Simulation summary

Crystal	Symmetry	System	Method	Remark	Result	expt.
WAlSeS3	Amm2, No. 38	-	SevenNet-l3i5 (machine-learned potential)	doubtful: the cell and its end members may not have kept one structure	alloy formation enthalpy from the Cmmm parent compounds WAlS4 and WAlSe4 20.74 meV per atom	-
CoPt	R-3m, No. 166	lattice fixed to that of RhPt	optB86b-vdW	-	electronic density of states near the Fermi level (within about 0.2 eV) 1.100 states/eV per atom; ⟨vF⟩ 3.544 10⁵ m/s; spin polarization near the Fermi level -59.77 %; maximum local spin moment 1.875 μB	unstrained CoPt (CuAuI type, P4/mmm): ordered moment = 1.6 μB (for Co, atomically ordered)
L12 PtAu3	-	-	HSE12s	without LO-TO splitting	highest-frequency Γ mode without LO–TO splitting 153 1/cm	-
WAl2Cu	P4/mmm, No. 123	-	SG4	-	softest optical mode frequency at q = 0 (negative if unstable) 93.81 1/cm	-
Ag2ZnGeS4	Pc, No. 7	-	r2SCAN+SOC	-	E_form -0.50 eV per atom	Ag2ZnGeS4 (phase not stated): formation enthalpy = -449.2 kJ/mol (298 K)
RbLi2F3	I4/mmm, No. 139	-	PBEsol	-	static dielectric constant κ 8.1	-
PS2	C2/m, No. 12	-	HSE06+D3(BJ)	-	calculated smallest direct gap 2.086 eV	-
Ga6Se5S	P3m1, No. 156	-	LDA	-	hole effective mass (harmonic mean over directions) 0.203 mₑ; Hill-averaged shear modulus GH 21.18 GPa; polycrystalline Young's modulus (Hill) 52.86 GPa; elastic stiffness constant C11 105.8 GPa; elastic stiffness constant C12 29.50 GPa	-
GeAsSe	Pnna, No. 52	biaxial ε∥ = -3%, (001) plane	r2SCAN+D3(BJ)	-	softest optical mode frequency at q = 0 (negative if unstable) 24.11 1/cm	-
Ga3AlP2Sb2	Cmm2, No. 35	uniaxial strain ε = +3% along [001]	HSE06	-	calculated smallest direct gap 0.882 eV; E(ε) − E(0) 5.703 meV per atom; stress along the uniaxial loading direction (positive for tension) 2.551 GPa	-
In2Ga4AlP7	Imm2, No. 44	uniaxial strain ε = +1% along [100]	PBEsol	-	softest optical mode frequency at q = 0 (negative if unstable) 50.60 1/cm	-
NbNiSn	F-43m, No. 216	-	OFR2	-	volume per atom 17.5 Å³/atom	-